Simulation summary

Sn2Ge3S2Te3 (Cm), -1% uniaxial strain along [100] by PBEsol => lowest optical phonon at the zone centre (negative if imaginary) 26.82 cm⁻¹